{"compound": "fcc Pt", "system": "substitutional Pb (Pb_Pt), 1-in-27 replacement", "method": "r2SCAN+rVV10", "electronic density of states near the Fermi level (within about 0.4 eV) [states/eV per atom]": 1.297}
{"compound": "TiAl2", "space_group": "I41/amd", "method": "MN15-L", "electronic density of states near the Fermi level (within about 0.4 eV) [states/eV per atom]": 0.384}